First-principles data

Task: estimate the DFT (PBEsol) result for a sheet of SnO (+2% biaxial strain in its plane).
Answer: ⟨d_NN⟩ 2.247 Å, z_max − z_min of the atomic positions 2.305 Å, shortest O nearest-neighbour distance 2.247 Å and maximum first-shell O–neighbour separation r_max 2.247 Å

Q: What does DFT (PBE) give for L12 Ir₃Zr (biaxially strained by +0.5% in the (001) plane) (remark: doubtful: differences from other cells or methods may come from unequal k-meshes, smearings or other settings; without LO-TO splitting)?
A: The highest optical phonon frequency at Γ is 199 cm⁻¹.

Task: estimate the GW (G0W0 from LDA) result for cubic perovskite HfCaO₃ (under 8 GPa pressure).
Answer: calculated lowest direct band-gap energy E_dir 5.920 eV

Q: What does DFT (PBE) give for Pb6SeTe5 (C2/m) (+1.2% biaxial strain in the (100) plane)?
A: The a-axis lattice constant is 23.66 Å, the lattice parameter b is 4.647 Å, the lattice parameter c is 8.065 Å, the density is 7.800 g/cm^3, the ⟨d_NN⟩ is 3.228 Å and the shortest Te nearest-neighbour distance is 3.265 Å.

Task: estimate the DFT-LDA result for a two-dimensional (2D) nanosheet of SnTiS₂Se₂ (in-plane strain: +1%, biaxial).
Answer: average DOS within approximately ±0.2 eV of the Fermi level 0.164 states/eV per atom, energy relative to the unstrained structure 1.768 meV per atom and average in-plane stress (tensile positive) 0.843 N/m

Q: What does r2SCAN+rVV10 give for a two-dimensional (2D) nanosheet of NiMnCl₄ (cell parameters taken from CdNiCl₄)?
A: The ionization potential is 6.87 eV.

Task: estimate the DFT (PBE) result for cubic CaF₂ (Fm-3m, no. 225).
Answer: density 3.093 g/cm^3, ⟨d_NN⟩ 2.388 Å, a-axis lattice constant 5.514 Å and minimum pair distance r_min around Ca sites 2.388 Å
In the lab, it shows a density of 3.18 g/cm³ (cubic, 293 K) and a = 5.45 Å.

Task: estimate the SevenNet-l3i5 (machine-learned potential) result for monoclinic TiMo₂HfO₈ (P2/m, no. 10) (+1.5% strain applied along the [001] axis).
Answer: mean atomic volume 11.9 Å³ per atom

Task: estimate the DFT (PBEsol) result for InTaC2 (P63mc).
Answer: harmonic average of the effective mass of holes over crystal directions 1.062 m_e

Q: What does DFT (PBEsol) give for trigonal PbSiGe₂ (P3m1, no. 156) (cell parameters taken from SnSiGe₂)?
A: The ⟨d_NN⟩ is 2.466 Å and the avg. NN distance at the Pb site (4 neighbors) is 2.615 Å.

Task: estimate the DFT (r2SCAN) result for trigonal CdPbS₂ (P3m1, no. 156).
Answer: a-axis lattice constant 4.197 Å, lattice parameter c 7.853 Å, density 5.319 g/cm^3 and ⟨d_NN⟩ 2.617 Å

Task: estimate the DFT (PBE) result for cubic Hg₃As₂ (Pn-3m, no. 224).
Answer: average DOS within approximately ±0.2 eV of the Fermi level 0.514 states/eV per atom

Q: What does PBE+D3(BJ) give for monoclinic GeSi₂O₆ (C2, no. 5) (biaxially strained by -1% in the (001) plane) (remark: doubtful)?
A: The harmonic average of the effective mass of holes over crystal directions is 3.388 m_e.

Task: estimate the DFT (r2SCAN) result for a two-dimensional (2D) nanosheet of GeSe (in-plane strain: +3%, biaxial).
Answer: electron effective mass 0.23 m_e

Q: What does SevenNet-0 (machine-learned potential) give for orthorhombic NbHf₃O₈ (Pmm2, no. 25) (remark: without LO-TO splitting)?
A: The highest optical phonon frequency at Γ is 617 cm⁻¹.

Q: What does vdW-DF-C09 give for hexagonal AgSc₂GeN₄ (P-6m2, no. 187) (remark: doubtful: it includes the strain energy of another functional's geometry)?
A: The heat of formation is -0.85 eV/atom.

Q: What does DFT-LDA give for tetragonal V₆Na₃N₁₁ (P4bm, no. 100)?
A: The calculated lowest direct band-gap energy E_dir is 1.161 eV.

Q: What does AM05 give for tetragonal PbFe₂BaO₆ (P4/mmm, no. 123) (cell parameters taken from SrFe₂PbO₆)?
A: The net magnetic moment μ is 0.72 μ_B/atom.

Task: estimate the DFT (PBEsol) result for orthorhombic HgVLu (Fmm2, no. 42) (biaxially strained by -2% in the (010) plane).
Answer: mean atomic volume 19.6 Å³ per atom

Task: estimate the GFN1-xTB (tight binding) result for In6P5As (Cm).
Answer: lowest zone-centre optic mode frequency (negative when imaginary) 20.24 cm⁻¹

Task: estimate the r2SCAN+rVV10 result for trigonal GaIn₃Te₂Se₂ (P3m1, no. 156).
Answer: calculated band gap 0.44 eV

Q: What does rSCAN give for trigonal In₃NP₂ (P3m1, no. 156)?
A: The mean atomic volume is 22.1 Å³ per atom.

Task: estimate the DFT (r2SCAN) result for orthorhombic RuTi₂TaO₈ (Pmmm, no. 47).
Answer: average DOS within approximately ±0.4 eV of the Fermi level 0.303 states/eV per atom, spin polarisation of the electronic states near the Fermi level -56.09 % and largest atomic spin magnetic moment 0.970 μ_B

Task: estimate the DFT (PBEsol) result for trigonal Mo₂W₃HfN₆ (P-3m1, no. 164).
Answer: a-axis lattice constant 2.855 Å, lattice parameter c 17.22 Å, density 13.74 g/cm^3, ⟨d_NN⟩ 2.175 Å, shortest Hf nearest-neighbour distance 2.256 Å and maximum first-shell Hf–neighbour separation r_max 2.256 Å

Task: estimate the PET-OMat-S (machine-learned potential) result for tetragonal CrBe₁₂ (I4/mmm, no. 139).
Answer: mean atomic volume 8.2 Å³ per atom

Task: estimate the PBE+D3(BJ) result for hexagonal ordered W₀.₅Mo₀.₅Se₂ (P-6m2, no. 187) (biaxially strained by +2.4% in the (0001) plane) (remark: doubtful).
Answer: static dielectric constant 14.3

Q: What does DFT (PBE) give for a sheet of Bi2Te3?
A: The lowest zone-centre optic mode frequency (negative when imaginary) is 37.64 cm⁻¹.

Task: estimate the DFT (PBE) result for rock-salt ZnO (Fm-3m, no. 225) (biaxially strained by -3% in the (110) plane).
Answer: static dielectric constant 27.7
Experimentally, unstrained ZnO (wurtzite, P63mc) has a static permittivity of 8.5 (averaged).

Task: estimate the PET-MAD-S 1.6 (machine-learned potential) result for monoclinic WHf₃Si₂ (C2, no. 5).
Answer: heat of formation -0.61 eV/atom

Task: estimate the WC result for tetragonal ordered Mg₀.₅Zn₀.₅O (P4/mmm, no. 123).
Answer: mean atomic volume 9.6 Å³ per atom

Task: estimate the DFT (PBEsol) result for tetragonal NbBiCa₂O₆ (P4/mmm, no. 123) (remark: doubtful: it includes the strain energy of another functional's geometry).
Answer: heat of formation -2.19 eV/atom

Q: What does DFT (PBE) give for orthorhombic NaKGeAs₂ (Ima2, no. 46) (biaxially strained by -1.5% in the (001) plane)?
A: The maximum first-shell As–neighbour separation r_max is 2.483 Å and the lattice strain Δd/d_0 of the (001) planes is 1.222 %.